First-principles data

Calculations on RbAlW2O8 (rubidium aluminium tungstate) [P-3m1, #164] with HSE06 yield a theoretical minimum direct energy gap of 6.31 eV. Calculations on Ca2CoMnO5 [Ima2, #46] with r2SCAN+U yield a maximum on-site magnetic moment of 3.28 Bohr magnetons, a saturation magnetisation μ_0M_s of 0.00 T, an abs(P(EF)) of 100 % and a ferromagnetic stabilization energy relative to the lowest competing magnetic order of -114 meV per magnetic atom. With PBE, we obtain for Sc2VSi2 [Immm, #71] an E_f of -0.59 eV atom⁻¹. Calculations on (H2O2)(Cl2)2 [C2] with PET-MAD, harmonic (on a structure that the potential relaxed and DFT didn't) yield a wavenumber of the lowest-lying q = 0 optical phonon computed with an ML potential (negative for an unstable mode) of 30 cm⁻¹, a highest zone-centre mode wavenumber from an ML force field neglecting LO/TO splitting of 3433 cm⁻¹, a phonon ω_min over cell-doubling q (ML potential, < 0 if imaginary) of -59 cm⁻¹, a largest imaginary phonon frequency from a machine-learning potential (given as negative, 0 if none) of -59 cm⁻¹ and a highest phonon frequency from a machine-learned interatomic potential of 3496 cm⁻¹. With r2SCAN+rVV10, we obtain for CoPt3Se8 [P-3m1, #164] a magnetization M of 0.00 μB per atom. Calculations on Al3AsO6 [P-3] with r2SCAN+rVV10 yield a density ρ of 4.03 g/cm3, a decomposition energy ΔEd (compound minus competing phases) of 16 meV atom⁻¹ and an atomization energy per atom of 5.98 eV atom⁻¹. With r2SCAN, we obtain for YbIrB4 [Cmmm, #65] a B0 of 227 GPa. Calculations on Li4Ni3Cu9 [R32, #155] with r2SCAN yield an E_f of 0.02 eV atom⁻¹. Calculations on B1 caesium hydride (start: HSE06) with GW (G0W0@HSE06) yield a theoretical Eg of 4.85 eV. As measured, it has a band gap of 4.4 eV (at zero pressure). With r2SCAN, we obtain for TbFeO3 [R3c] (remark: 4f moments left out) a magnetization M of 0.00 μB per atom. Calculations on HoCrWO6 [Pna21] with r2SCAN+U yield an E_f of -2.86 eV atom⁻¹. Calculations on BaB2O4 (barium metaborate) [C2, #5] with r2SCAN yield an E_f of -2.88 eV atom⁻¹. With r2SCAN, we obtain for Na3Co2FeO6 [C2/m, #12] a maximum on-site magnetic moment of 3.91 Bohr magnetons, a saturation magnetisation μ_0M_s of 0.00 T and a ferromagnetic stabilization energy relative to the lowest competing magnetic order of -1 meV per magnetic atom. Calculations on CsCrTe2 [R3m, #160] with r2SCAN yield a maximum on-site magnetic moment of 3.29 Bohr magnetons, a saturation magnetisation μ_0M_s of 0.00 T and a ferromagnetic stabilization energy relative to the lowest competing magnetic order of 0.0 meV per magnetic atom. Calculations on Fe(OH)2Cl·H2O [P1, #1] with r2SCAN yield a V/N of 11.2 Å³ per atom. With r2SCAN, we obtain for CaAl3GeS5 [P-3m1, #164] a density ρ of 2.59 g/cm3, a decomposition energy ΔEd (compound minus competing phases) of 101 meV atom⁻¹ and an atomization energy per atom of 4.42 eV atom⁻¹.